With r²SCAN, we obtain for the (110) surface of Pb2P3O10 (Cm) a surface energy of 0.44 J/m2. Calculations on the (0001) facet of Ti₃O (#149) with r²SCAN yield a surface energy of 1.95 J/m2. Calculations on the (01-15) facet of Nb₃N₂ (#167) with r²SCAN yield a surface energy of 2.64 J/m2. Calculations on the (10-13) facet of hexagonal diamond silicon with r²SCAN yield a surface energy of 1.58 J/m2. Experiment gives Si (Fd-3m) a surface energy of 1.24 J/m² (single crystal, solid-vapour).